r2SCAN+SOC run on Ta3Sn (space group Pm-3n), Sb substituting for Ta, 1 in 24 finished: ΔE_sub = 1.00 eV
HSE06 hybrid DFT run on AuKTe (space group P63/mmc, #194), point defect Cl_Te, 1 in 8 finished: calculated HOMO-LUMO energy gap ΔEHL = 0.000 eV
r2SCAN meta-GGA run on Al3MoRu4 (space group I4/mmm, #139), point defect Ag_Ru, 1 in 16 finished: average DOS within approximately ±0.4 eV of the Fermi level = 0.274 states/eV per atom
HSE06 hybrid DFT run on BiCuO2 (space group Immm, #71), point defect H_O, 1 in 16 finished: calculated largest eigenvalue gap in the neighborhood of the Fermi level = 1.495 eV, calculated HOMO-LUMO energy gap ΔEHL = 0.000 eV